Task: estimate the r2SCAN+rVV10+SOC result for CO2 in P4_2/mnm, no. 136.
Answer: effective mass of electrons 0.70 m_e

Q: What does vdW-DF-cx give for CaSnAs2O8 in C2/m, no. 12?
A: The effective mass of electrons is 0.42 m_e.

Task: estimate the MS-PBEl result for Cd3ZnSe4 in P-43m, no. 215 (lattice fixed to that of Cd3ZnS4).
Answer: effective mass of electrons 0.10 m_e

Q: What does mBEEF give for CaAg2C2O6 in P-3, no. 147?
A: The effective mass of electrons is 0.66 m_e.

Task: estimate the r2SCAN meta-GGA result for FeZnZr2O6 in R3, no. 146.
Answer: effective mass of electrons 3.31 m_e

Task: estimate the DFT (PBEsol) result for MgGa2O4 in Pnma, no. 62.
Answer: effective mass of electrons 0.26 m_e

Q: What does r2SCAN+rVV10 give for C3H3IO2 in Cmce, no. 64 (pressurized to 2 GPa)?
A: The effective mass of electrons is 1.75 m_e.

Task: estimate the r2SCAN meta-GGA result for Cd2Hg3ZnS6 in Cm, no. 8.
Answer: effective mass of electrons 0.08 m_e

Task: estimate the DFT-LDA result for SrPdAs2O6 in R3m, no. 160.
Answer: effective mass of electrons 0.85 m_e

Q: What does HSE06 hybrid DFT give for LiCN in Pnma, no. 62?
A: The effective mass of electrons is 1.33 m_e.

Q: What does r2SCAN+rVV10 give for SnGeBi4Te8 in C2/m, no. 12?
A: The effective mass of electrons is 0.14 m_e.

Task: estimate the HSE06 hybrid DFT result for PbMg2Se2Te in Immm, no. 71.
Answer: effective mass of electrons 0.30 m_e